1. the aqueous cleavage of the Si-O bond of SiF3-OSi(OH)3 (a cluster model of SiO2) by H3PO4, 1 further explicit water, etchant at 1 mol/L, associative path: ωB97M-V/C-PCM//B3LYP-D4 (remark: this method missed its lab check) Gibbs energy of the product complex relative to the separated reactants (25 °C) 25.8 kJ/mol
2. NH₂O⁻-mediated Si–Ge bond scission in the SiGe model cluster SiH₂(OH)-GeH₃ in water, 3 additional explicit H₂O, etchant at 1 mol L⁻¹, associative reaction path: LC-ωPBE-D3(BJ)/SMD//B3LYP-D4 (remark: this method missed its lab check) Gibbs energy of the product complex relative to the separated reactants (25 °C) -89.8 kJ/mol
3. Ge–Ge bond scission in GeH(OH)₂-GeH₃ (Ge cluster model) by aqueous OH⁻ in the presence of N(CH₃)₄⁺, associative mechanism, 3 additional explicit waters, preformed etchant complex at 1 mol/L: ωB97M-V/SMD//B3LYP-D4 (remark: this method missed its lab check) Gibbs energy of the product complex relative to the separated reactants (25 °C) -5.5 kJ/mol
4. attack of OH⁻ in water that breaks the Si-Si bond (SiH₂-SiH₂) of cyclic SiH₂(SiH₂)₄ (an a-Si cluster model), 3 additional explicit H₂O, etchant at 1 mol L⁻¹, associative reaction path: ωB97M-V/SMD//B3LYP-D4 (remark: this method missed its lab check) Gibbs energy of the product complex relative to the separated reactants (25 °C) -83.9 kJ/mol
5. cleavage of the Si–O bond in Si(OH)F₂-OH by aqueous H₂F₃⁻, 3 additional explicit H₂O, etchant at 1 mol L⁻¹, associative reaction path: r2SCAN-D4/SMD//B3LYP-D4 (remark: this method missed its lab check) Gibbs energy of the product complex relative to the separated reactants (25 °C) -59.9 kJ/mol
6. F⁻-induced Si–Ge bond scission in the SiGe model cluster Si(OH)₃-Ge(GeH₃)₃ in water, 3 additional explicit H₂O, etchant at 1 mol L⁻¹, associative reaction path: PBE0-D3(BJ)/SMD//B3LYP-D4 (remark: this method missed its lab check) Gibbs energy of the product complex relative to the separated reactants (25 °C) -44.9 kJ/mol
7. HF-induced splitting of SiF₃-OSiH₃ (SiO₂ model cluster) at its Si–O bond under aqueous conditions, 2 additional explicit H₂O, etchant at 1 mol L⁻¹, associative reaction path: ωB97M-V/SMD//B3LYP-D4 (remark: this method missed its lab check) Gibbs energy of the product complex relative to the separated reactants (25 °C) 9.3 kJ/mol
8. HF₂⁻-mediated W–O bond scission in the WO₃ model cluster WO₂(OH)-OWO₂OH in water, 1 M etchant, 3 more waters treated explicitly, bond from the metal to the incoming group forms first: ωB97M-V/C-PCM//B3LYP-D4 (remark: this method missed its lab check; includes the metal's uptake of water; the metal may hold too few waters; forms with a further bridge, which can be much lower, were left out) Gibbs energy of the product complex relative to the separated reactants (25 °C) -133.8 kJ/mol
9. aqueous cleavage of the Si-O bond of SiF-O at a corner of the prism Si6O9, on the edge between its two triangles, whose other corners bear H (a cluster model of SiO2) by F⁻, 3 additional explicit H₂O, etchant at 1 mol L⁻¹, associative reaction path: ωB97M-V/C-PCM//B3LYP-D4 (remark: this method missed its lab check) Gibbs energy of the product complex relative to the separated reactants (25 °C) -10.4 kJ/mol
10. aqueous-phase rupture of the Ti–O linkage in Ti(OH)₃-OTi(OH)₃, a cluster mimicking TiO₂, by a pair of HF molecules, 3 more waters included explicitly, 1 mol dm⁻³ etchant with its components already associated, metal first takes up the new ligand: ωB97M-V/C-PCM//B3LYP-D4 (remark: this method missed its lab check; includes the metal's uptake of water; the metal may hold too few waters; forms with a further bridge, which can be much lower, were left out) Gibbs energy of the product complex relative to the separated reactants (25 °C) -50.3 kJ/mol
11. aqueous cleavage of the Ge-Ge bond of Ge(OGeH3)3-GeH3 (a cluster model of germanium under its native oxide) by HF, 3 additional explicit H₂O, etchant at 1 mol L⁻¹, associative reaction path: PBE0-D3(BJ)/SMD//B3LYP-D4 (remark: this method missed its lab check) Gibbs energy of the product complex relative to the separated reactants (25 °C) 31.7 kJ/mol
12. H₃PO₄-induced splitting of Si(CH₃)(NH₂)₂-NHSiH₃ (SiCN model cluster) at its Si–N bond with H₃O⁺ as co-reactant under aqueous conditions, associative mechanism, 3 additional explicit waters, preformed etchant complex at 1 mol/L: ωB97M-V/C-PCM//B3LYP-D4 (remark: this method missed its lab check) Gibbs energy of the product complex relative to the separated reactants (25 °C) -79.6 kJ/mol